With HSE06, we obtain for In substituting for Mo in free-standing monolayer 2H-MoSe₂ (remark: such sites, shapes and spins missed their lab check) a distance from the In atom to its nearest neighbour, Se (charge +1) of 2.68 Å, a Bader charge of the In atom (charge +1) of 1.17 e, a distance from the In atom to its nearest neighbour, Se (charge 0) of 2.69 Å, a Bader charge of the In atom (charge 0) of 1.19 e, a distance from the In atom to its nearest neighbour, Se (charge -1) of 2.67 Å and a Bader charge of the In atom (charge -1) of 1.21 e.
Calculations on In on Sb's site in orthorhombic Sb2Se3 [Pnma] (on the 4c site with 5 Se neighbours at a mean 2.84 Å) with HSE06 yield a distance from the In atom to its nearest neighbour, Se (charge 0) of 2.58 Å, a displacement of the In atom from the lattice site (charge 0) of 0.44 Å, a distance from the In atom to its nearest neighbour, Se (charge -2) of 2.95 Å and a displacement of the In atom from the lattice site (charge -2) of 0.48 Å.
With r²SCAN+rVV10, we obtain for an In atom occupying an As lattice site in As₂Se₃ [C2/m] (4i site, CN = 6 (Se), mean d = 2.68 Å) a distance from the In atom to its nearest neighbour, Se (charge 0) of 2.70 Å and a displacement of the In atom from the lattice site (charge 0) of 0.05 Å.
With r²SCAN+rVV10, we obtain for an In atom occupying a Ge lattice site in cristobalite-like GeSe₂ [I-42d] a distance from the In atom to its nearest neighbour, Se (charge 0) of 2.56 Å and a displacement of the In atom from the lattice site (charge 0) of 0.06 Å.